First-principles data

A15 Nb3Pt (Pm-3n), Al substituting for Pt, 1 in 8 | r²SCAN | electronic DOS in a window of about ±0.4 eV centered on the Fermi energy: 0.921 states/eV per atom
SrRh₂SiGe(110) (P4/nmm), slab thickness = 6.3 Å | PBEsol | electronic DOS in a window of about ±0.2 eV centered on the Fermi energy: 0.604 states/eV per atom
Bi₃GaO₆ (bismuth gallium oxide) (P2₁/c), sulfur atom occupying an oxygen lattice site (SO) (site 2 of 3), 1 of 24 replaced | LDA (remark: doubtful: it includes the strain energy of another functional's geometry) | substitutional energy: 2.4 eV
K₂H₂AlOF₅ (Cmcm), germanium atom occupying an aluminum lattice site (GeAl), 1 of 4 replaced | r²SCAN | net μ_spin per cell: 1 μ_B | largest on-site spin moment: 0.292 μ_B
intermetallic MnCo₂Al (Fm3̄m) | BEEF-vdW | electronic DOS in a window of about ±0.4 eV centered on the Fermi energy: 0.782 states/eV per atom | spin polarization near EF: 51.19 % | largest on-site spin moment: 2.719 μ_B
RhCr₃S₆ (rhodium chromium sulfide) (R3̄), zinc atom occupying a chromium lattice site (ZnCr) (site 2 of 2), 1 of 9 replaced | r²SCAN | electronic DOS in a window of about ±0.4 eV centered on the Fermi energy: 0.376 states/eV per atom | spin polarization near EF: 10.42 % | net μ_spin per cell: 6.465 μ_B | largest on-site spin moment: 2.853 μ_B
Ca₂Pd₆Ge₃ (calcium palladium germanide) (P6̄2m), (101̄0) surface, slab thickness = 18.9 Å | WC | electronic DOS in a window of about ±0.2 eV centered on the Fermi energy: 0.462 states/eV per atom
CsFeF₄ (cesium iron fluoride) (Pbcm), cobalt atom occupying an iron lattice site (CoFe), 12.5% Co-doped | HSEsol (remark: not the ground state; doubtful) | theoretical width of the largest electronic gap close to EF: 3.288 eV
HfTi2Si2 (P4/mbm), (101) surface, 10.5 Å film | N12 (remark: doubtful: it includes the strain energy of another functional's geometry) | surface energy σ: 2.8 J/m2
intermetallic Co₂NiCu₅ (Pmm2), neutral antisite cobalt on the copper sublattice (CoCu) (site 4 of 5), relative to the pure elements, supercell of 32 atoms | PET-OMat-S (machine-learned potential) | formation energy E_f: 0.4 eV
intermetallic SrMg₃Cu (P2₁/m) | TASK | theoretical band gap: 0.0 eV
SrCaTe₄ (strontium calcium telluride) (P4/nbm) | SevenNet-0 (machine-learned potential) | ΔEf: -1.1 eV per atom
Na₂ScAgF₆ (sodium scandium silver fluoride) (R3), hydrogen atom occupying a fluorine lattice site (HF) (4-fold site), 1 of 24 replaced | HSE06 | theoretical width of the largest electronic gap close to EF: 4.680 eV | theoretical energy separation between the highest filled and lowest empty states: 4.680 eV
intermetallic Ir₃Rh₃TiAl (Fmmm) | LDA | electronic DOS in a window of about ±0.4 eV centered on the Fermi energy: 0.835 states/eV per atom
intermetallic ErNi₄Cd (F4̄3m), palladium atom occupying a nickel lattice site (PdNi), 1 of 16 replaced | PBEsol | substitutional energy: -0.4 eV
MnSe (manganese selenide) (I4̄m2), neutral selenium self-interstitial (Seᵢ), 32-atom cell, Se-rich growth conditions | HSE06 (remark: doubtful: it includes the strain energy of another functional's geometry) | formation energy E_f: 3.0 eV
BaSrCa2Sn2 (Pmn21) | HSE06 | density: 4.075 g/cc | avg. NN distance rNN: 3.343 Å | unit cell dimension a: 5.243 Å | b lattice parameter: 8.682 Å | unit cell dimension c: 9.712 Å | average distance d_avg from Ba to the 16 nearest atoms: 4.059 Å
Y₄As₃Te (P6₃/mmc), iodine atom occupying a tellurium lattice site (ITe), 1 of 6 replaced | PBEsol | substitutional energy: 0.6 eV
intermetallic Sc₃PdGaSn (I4/mmm) | SevenNet-l3i5 (machine-learned potential) | K0: 78 GPa
NiIn6 (P4/mmm), Pb substituting for In (site 3 of 3), 1 in 24 | r²SCAN+SOC | electronic DOS in a window of about ±0.4 eV centered on the Fermi energy: 0.482 states/eV per atom
intermetallic Ta₈NbV₅ (Pm) | PET-OMat-S (machine-learned potential) | polycrystalline shear modulus in the Voigt-Reuss-Hill approximation: 27.26 GPa | Hill-averaged Young's modulus: 77.76 GPa | maximum phonon frequency at Γ (simulation cell): 211.0 cm^-1 | ΔH_mix relative to Ta₄Nb₃ (R3̄m) and Ta₄V₃ (R3̄m): 6.590 meV per atom | Poisson's ratio (Hill): 0.426 | polycrystalline P-wave velocity: 4.070 km s⁻¹
CsKAs2P (Fmmm), S substituting for As, 1 in 12 | HSE06 (remark: doubtful) | theoretical width of the largest electronic gap close to EF: 0.506 eV
Ba₂Se₃ (barium selenide) (P1̄), (010) surface, slab thickness = 19.6 Å | HSE06 | conduction band minimum below the vacuum level: 1.6 eV
GaAl₆BN₈ (F4̄3m) | LDA | theoretical width of the largest electronic gap close to EF: 3.161 eV | theoretical energy separation between the highest filled and lowest empty states: 3.161 eV